Simulation summary

the intermetallic ZrAuIn(10-10) surface (P-62m, hexagonal) (18.7 Å thick film) was studied in HISS (remark: doubtful: it includes the strain energy of another functional's geometry), where its surface formation energy equals 1.78 J m⁻².

Within SG4, the intermetallic AgCu₂(11-20) surface (P-3m1, trigonal) (4.0 Å thick film) is found to have a surface formation energy of 1.50 J m⁻².

Within SevenNet-0 (machine-learned potential), the intermetallic Ba₂Sr₃Pd(010) surface (Immm, orthorhombic) (11.9 Å thick film) is found to have a surface formation energy of 0.14 J m⁻².

Within BEEF-vdW, the intermetallic Ru₃CoNi₂(010) surface (Cm, monoclinic) (6.5 Å thick film) (remark: doubtful: it includes the strain energy of another functional's geometry) is found to have a surface formation energy of 2.65 J m⁻².

A (100)-oriented surface of zirconium tin sulfide (ZrSnS₄) (P2₁, monoclinic) (12.5 Å thick film) was studied in PET-OMAD-S (machine-learned potential), where its surface formation energy equals 0.48 J m⁻².

the intermetallic MgZrPdAg(110) surface (F-43m, cubic) (13.9 Å thick film) was studied in EAM (force field), where its surface formation energy equals 1.24 J m⁻².

the intermetallic RhCu₈(110) surface (I4/mmm, tetragonal) (21.5 Å thick film) was studied in vdW-DF2 (remark: doubtful: it includes the strain energy of another functional's geometry), where its surface formation energy equals 0.98 J m⁻².

Within r²SCAN, the intermetallic Mg₃IrCu₂(10-10) surface (P-3m1, trigonal) (3.8 Å thick film) is found to have a surface formation energy of 1.24 J m⁻².